Simulation summary

Task: estimate the HSE06 result for the Ba₂CdZnO₂S₂(112̄0) surface (space group P3m1, No. 156) (d_slab = 8.2 Å).
Answer: surface formation energy 0.5 J m⁻²

Q: What does r2SCAN+SOC give for the RhCu₅(101̄0) surface (space group R32, No. 155) (d_slab = 7.6 Å) (remark: doubtful: it includes the strain energy of another functional's geometry)?
A: The surface formation energy is 1.9 J m⁻².

Task: estimate the HSE06 result for the Cs₃K₂AuAs₂(112̄0) surface (space group R3̄m, No. 166) (d_slab = 11.9 Å) (remark: doubtful: it includes the strain energy of another functional's geometry).
Answer: surface formation energy 0.3 J m⁻²

Q: What does PET-OMat-S (machine-learned potential) give for the LuWO₄(010) surface (space group P2/c, No. 13) (d_slab = 5.5 Å)?
A: The surface formation energy is 0.7 J m⁻².

Q: What does r2SCAN give for the In₂GeTe(110) surface (space group I4̄2d, No. 122) (d_slab = 4.5 Å)?
A: The surface formation energy is 0.4 J m⁻².

Task: estimate the MEAM (force field) result for the Pd₂Al(001) surface (space group Pnma, No. 62) (d_slab = 11.7 Å).
Answer: surface formation energy 1.7 J m⁻²

Q: What does PBEsol give for the (100) surface of Cd5SSe4 (space group I-4m2) (8.5 Å film)?
A: The surface formation energy is 0.3 J m⁻².

Q: What does PBEsol give for the PtPd₂Te₃Se₃(112̄0) surface (space group P3m1, No. 156) (d_slab = 5.9 Å)?
A: The surface formation energy is 0.8 J m⁻².

Q: What does BEEF-vdW give for the (100) surface of Hf5N4 (space group I4/m) (14.2 Å film) (remark: doubtful: it includes the strain energy of another functional's geometry)?
A: The surface formation energy is 2.2 J m⁻².

Q: What does vdW-DF-cx give for the AgBiSF₂(110) surface (space group Cmcm, No. 63) (d_slab = 11.0 Å) (remark: doubtful: it includes the strain energy of another functional's geometry)?
A: The surface formation energy is 0.4 J m⁻².

Q: What does r2SCAN give for the Sr₂IrZn(112̄0) surface (space group R3m, No. 160) (d_slab = 6.5 Å)?
A: The surface formation energy is 0.8 J m⁻².

Task: estimate the PET-OMat-S (machine-learned potential) result for the Nb₈In(110) surface (space group I4/mmm, No. 139) (d_slab = 6.9 Å).
Answer: surface formation energy 2.2 J m⁻²

Task: estimate the PET-OMat-S (machine-learned potential) result for the Ti₂VSn(110) surface (space group P4/mmm, No. 123) (d_slab = 11.7 Å).
Answer: surface formation energy 1.5 J m⁻²

Task: estimate the r2SCAN result for the Mo₂GeSi₃(110) surface (space group P4mm, No. 99) (d_slab = 6.8 Å).
Answer: surface formation energy 2.1 J m⁻²

Q: What does PBEsol give for the Ta₆Al₇(101̄1) surface (space group R3̄m, No. 166) (d_slab = 8.7 Å)?
A: The surface formation energy is 2.2 J m⁻².

Task: estimate the r2SCAN result for the (010) surface of AgGeSiP3 (space group Cm) (5.6 Å film).
Answer: surface formation energy 0.7 J m⁻²